{"formula": "M'-lutetium tantalate", "sg": "No. 13", "case": "+2% (100) biaxial strain, out-of-plane dimension fixed", "xc": "DFT (PBEsol)", "calculated smallest direct gap [eV]": 4.327}
{"formula": "thiourea phase V (CH4N2S)", "case": "under uniaxial strain of +1.2% in the [001] direction", "xc": "DFT (r2SCAN)", "calculated smallest direct gap [eV]": 3.832}
{"formula": "Hf2PtNiSi2", "sg": "No. 160", "case": "lattice fixed to that of Ti2PtNiSi2", "xc": "B3LYP", "calculated smallest direct gap [eV]": 2.341}
{"formula": "CuAgP2O4", "sg": "No. 1", "case": "lattice fixed to that of CuAgAs2O4", "xc": "evGW0@PBEsol", "calculated smallest direct gap [eV]": 4.616}
{"formula": "CdAl4Sb4Se", "sg": "No. 160", "xc": "HSEsol", "calculated smallest direct gap [eV]": 1.413}
{"formula": "γ-InSe", "sg": "R3m", "case": "+1.2% biaxial strain in the (10-10) plane", "xc": "rev-vdW-DF2", "calculated smallest direct gap [eV]": 0.167, "expt.": "unstrained InSe (rhombohedral, R3m): smallest direct gap 1.35 eV"}
{"formula": "scheelite-type NaO4I", "case": "+1% (001) biaxial strain, out-of-plane dimension fixed", "xc": "HSE06@PBE", "calculated smallest direct gap [eV]": 3.992}
{"formula": "KBiTi2O6", "sg": "R3", "xc": "DSH", "calculated smallest direct gap [eV]": 5.025, "median energy of the optical transitions [eV]": 8.408, "expt.": "K0.5Bi0.5TiO3 (alloy, P4mm): optical gap 3.01 eV (ceramic, direct-gap Tauc plot, UV-visible Tauc plot)"}
{"formula": "W2Mo2SeTe7", "sg": "P3m1", "case": "+2% uniaxial strain along [1-100], other dimensions held", "xc": "GW (G₀W₀@r²SCAN)", "calculated smallest direct gap [eV]": 0.758}
{"formula": "LiTaIrAl", "sg": "No. 216", "xc": "hybrid DFT (HSE06)", "calculated smallest direct gap [eV]": 2.077, "hole mass (harmonic mean over directions) [m_e]": 0.306}
{"formula": "RbSc5Te8", "sg": "No. 12", "case": "under uniaxial strain of +2% in the [100] direction", "xc": "DFT (r2SCAN)", "calculated smallest direct gap [eV]": 0.843}
{"formula": "Au2GeSe3", "sg": "No. 9", "xc": "hybrid DFT (HSE06)", "calculated smallest direct gap [eV]": 1.329}
{"formula": "LaYO3 (lanthanum yttrium oxide)", "sg": "No. 148", "case": "biaxially strained by +1.5% in the (11-20) plane", "xc": "DD-PBE0", "calculated smallest direct gap [eV]": 6.665}
{"formula": "Rb2Na2AuBr2Cl", "sg": "No. 10", "xc": "rSCAN", "calculated smallest direct gap [eV]": 2.814}
{"formula": "β-Zn2V2O7", "sg": "C2/m", "case": "-1.5% biaxial strain in the (001) plane", "xc": "hybrid DFT (HSE06)", "calculated smallest direct gap [eV]": 4.116, "hole mass (harmonic mean over directions) [m_e]": 1.978}
{"formula": "Te2I", "sg": "C2/m", "case": "+2.25% shear strain between [001] and [010]", "xc": "HSE06+D3", "calculated smallest direct gap [eV]": 1.353, "energy relative to the unstrained cell [meV/atom]": 0.624, "shear stress [GPa]": 0.230}
{"formula": "CaMoS4", "sg": "No. 88", "xc": "DFT (r2SCAN)", "calculated smallest direct gap [eV]": 0.793}
{"formula": "Rb2NaSbO4", "sg": "No. 82", "xc": "DFT (LDA)", "calculated smallest direct gap [eV]": 2.566}
{"formula": "tetragonal tungsten(VI) oxide", "sg": "No. 130", "case": "under uniaxial strain of -1.5% in the [001] direction", "xc": "DFT (PBEsol)", "remark": "doubtful: the cell's symmetry or starting geometry may have kept it from a lower structure", "calculated smallest direct gap [eV]": 0.548, "expt.": "unstrained WO3 (P21/c): smallest direct gap 3.5 eV (direct optical gap, photoelectrochemical)"}
{"formula": "In4Ga2Se5S", "sg": "P3m1", "case": "+2.4% uniaxial strain along [1-100]", "xc": "B3PW91", "calculated smallest direct gap [eV]": 1.315}
{"formula": "C3H9ISn", "sg": "No. 11", "xc": "PBEsol+D3", "calculated smallest direct gap [eV]": 3.890}
{"formula": "Ba3In2O6", "sg": "No. 139", "case": "under uniaxial strain of +1.5% in the [100] direction", "xc": "PBE0", "calculated smallest direct gap [eV]": 3.448}
{"formula": "SnPb2STe2", "sg": "No. 12", "xc": "MS0", "remark": "doubtful: the gap is so narrow that the bands may be crossed or inverted", "calculated smallest direct gap [eV]": 0.144}
{"formula": "CaZnO2", "sg": "No. 11", "case": "2 GPa", "xc": "hybrid DFT (HSE06)", "calculated smallest direct gap [eV]": 4.108}